Simulation summary

formula & system & method & remark & thermodynamic threshold energy at 0 K [eV] \\
\hline
reaction SiF₃(OH)(g) + e⁻ → SiF₃⁻(g) + OH(g) & - & B2GP-PLYP-D3(BJ)//ωB97X-D3(BJ) & not checked against measurements & 3.58 \\
gas-phase dissociative electron attachment e⁻ + ZnMe(dmae) → Zn(dmae)⁻ (rearranged) + CH3 & dmae: 2-dimethylaminoethoxo & ωB97M-V//ωB97X-D3(BJ) & not checked against measurements & 1.96 \\
gas-phase dissociative electron attachment e⁻ + Zr(MeCp)2 → Zr(MeCp) + MeCp⁻ & - & B2GP-PLYP-D3(BJ)//ωB97X-D3(BJ) & not checked against measurements; a ground state's spin is unsure; an electronic state is unsure & 3.52 \\
dissociative (e,2e) reaction of gas-phase AlH(PH₃) leading to neutral Al(PH₃) and the H⁺ ion & - & B2GP-PLYP-D3(BJ)//ωB97X-D3(BJ) & not checked against measurements & 16.48 \\
the gas-phase dissociative electron attachment e⁻ + GeHF3 → GeHF2 + F⁻ & - & B2GP-PLYP-D3(BJ)//ωB97X-D3(BJ) & not checked against measurements & 2.12 \\
dissociative electron attachment to gas-phase SnH₂ yielding SnH⁻ + H & - & B2GP-PLYP-D3(BJ)//ωB97X-D3(BJ) & not checked against measurements & 1.41 \\
gas-phase dissociative ionization e⁻ + HfCp2Me → HfCpMe + Cp⁺ + 2 e⁻ & - & r2SCAN-D4//ωB97X-D3(BJ) & not checked against measurements & 12.84 \\
the gas-phase dissociative electron attachment e⁻ + ZnEt(OMe) → Zn(OMe)⁻ + C2H5 & - & B2GP-PLYP-D3(BJ)//ωB97X-D3(BJ) & not checked against measurements & 1.27 \\
gas-phase DI channel e⁻ + CF₂ClCF₂Cl → 2e⁻ + CF₂ClCF₂⁺ + Cl & parent molecule: 1,2-dichlorotetrafluoroethane & B2GP-PLYP-D3(BJ)//ωB97X-D3(BJ) & this method's mean absolute error is over its lab check's limit & 12.42 \\
gas-phase dissociative electron attachment e⁻ + AlH(NEtMe) → AlH⁻ + NEtMe & - & PBE0-D3(BJ)//ωB97X-D3(BJ) & not checked against measurements & 2.16 \\
neutral loss of SiH₃ on electron ionization of gas-phase Ti(SiH₃)₄ (giving rearranged Ti(SiH₃)₃⁺ + 2e⁻) & - & B2GP-PLYP-D3(BJ)//ωB97X-D3(BJ) & not checked against measurements & 7.56 \\
gas-phase ion-pair formation e⁻ + AcOEt → OAc⁻ + C2H5⁺ + e⁻ & parent molecule: ethyl acetate & B2GP-PLYP-D3(BJ)//ωB97X-D3(BJ) & not checked against measurements & 8.60 \\
ion-pair dissociation of gaseous AuH into Au⁺ and H⁻ by electron impact & - & B2GP-PLYP-D3(BJ)//ωB97X-D3(BJ) & not checked against measurements & 11.68 \\
the gas-phase dissociative ionization e⁻ + Si(allyl)Cl3 → Si(allyl)Cl2⁺ + Cl + 2 e⁻ & - & r2SCAN-D4//ωB97X-D3(BJ) & not checked against measurements & 11.71 \\
the gas-phase dissociative electron attachment e⁻ + SiCp → Si⁻ + Cp & - & B2GP-PLYP-D3(BJ)//ωB97X-D3(BJ) & not checked against measurements & 1.80 \\
gas-phase dissociative ionization e⁻ + Co(CO)2(NO)(CNMe) → Co(CO)(NO)(CNMe) + CO⁺ + 2 e⁻ & CNMe: methyl isocyanide & PBE0-D3(BJ)//ωB97X-D3(BJ) & not checked against measurements & 15.38 \\
the gas-phase dissociative electron attachment e⁻ + AcOnBu → nBu⁻ + OAc & parent molecule: butyl acetate & PBE0-D3(BJ)//ωB97X-D3(BJ) & not checked against measurements & 3.75 \\
gas-phase dissociative electron attachment e⁻ + SnMe2I2 → SnMeI2 + CH3⁻ & - & r2SCAN-D4//ωB97X-D3(BJ) & not checked against measurements & 2.60 \\
gas-phase DI channel e⁻ + WF₅(OH) → 2e⁻ + WF₄(OH)⁺ + F & - & ωB97M-V//ωB97X-D3(BJ) & not checked against measurements & 13.29 \\
the gas-phase dissociative electron attachment e⁻ + TiBr4 → TiBr3 + Br⁻ & - & CCSD(T)//ωB97X-D3(BJ) & not checked against measurements; some of this molecule's thresholds have a large triples correction & 0.09 \\
gas-phase ion-pair dissociation e⁻ + InF(OH) → In(OH)⁺ + F⁻ + e⁻ & - & ωB97M-V//ωB97X-D3(BJ) & not checked against measurements & 8.61 \\
gas-phase ion-pair formation e⁻ + MoCp(NH2) → MoCp⁺ + NH2⁻ + e⁻ & - & B2GP-PLYP-D3(BJ)//ωB97X-D3(BJ) & not checked against measurements & 9.41 \\
gas-phase ion-pair formation e⁻ + SiF3(StBu) → SiF3⁻ + StBu⁺ (rearranged) + e⁻ & - & PBE0-D3(BJ)//ωB97X-D3(BJ) & not checked against measurements & 7.96 \\
gas-phase DI channel e⁻ + MoO₂Cl₂(OH₂) → 2e⁻ + MoOCl₂(OH₂)⁺ + O & - & PBE0-D3(BJ)//ωB97X-D3(BJ) & not checked against measurements & 13.36 \\